Ge₂Si₃C₃ (P3m1) | hybrid DFT (HSE06) | density of states N(E) averaged over approximately E_F ± 0.2 eV: 0.203 states/eV per atom
Sn₂Pd₃S₂ (R3̄m) | DFT (r2SCAN) | density of states N(E) averaged over approximately E_F ± 0.2 eV: 0.392 states/eV per atom